{"compound": "tetragonal Zr-Au-In compound Zr4AuIn3", "space_group": "P4/mmm, #123", "system": "neutral antisite Au on the In sublattice (Au_In) (site 1 of 2), relative to the pure elements, supercell of 32 atoms", "method": "MS0", "remark": "doubtful: it includes the strain energy of another functional's geometry", "defect formation energy [eV]": -0.25}
{"compound": "monoclinic zirconium tungsten molybdenum sulfide (Zr2WMoS8)", "space_group": "Pm, #6", "method": "r2SCAN+D3(BJ)", "density of electronic states g(E) within roughly 0.4 eV on either side of the Fermi level [states/eV per atom]": 0.516}